{"compound": "a shorted capacitor of wurtzite Al0.67Sc0.33N (0001) between Ru(0001) electrodes", "system": "8 cation planes thick, ordered alloy with zigzag chains of the rarer cation, hcp Ru strained to fit the film, abrupt single-domain model, with 1/3 N added for each outermost cation at its top interface, polarized toward the top interface, at the interface that the polarization points away from", "method": "r2SCAN+rVV10", "remark": "not checked against measurements", "areal density of N(film)–Ru(electrode) contacts [per nm²]": 16.9, "shortest distance from a film nitrogen atom to an electrode ruthenium atom [Å]": 2.06, "average N–Ru contact length (N in the film, Ru in the electrode) [Å]": 2.28, "areal density of Al(film)–Ru(electrode) contacts [per nm²]": 13.3, "shortest distance from a film aluminum atom to an electrode ruthenium atom [Å]": 2.68, "average Al–Ru contact length (Al in the film, Ru in the electrode) [Å]": 2.91}